Calculated properties

Within HSE06, Pb2Sn2TeS2Se (Cm, monoclinic) (remark: doubtful) is found to have an electron effective mass m* of 0.14 mₑ.
Within HSE06, Pt2Ni2AgIrAl6 (I4mm, tetragonal) is found to have a bulk modulus of 179 GPa.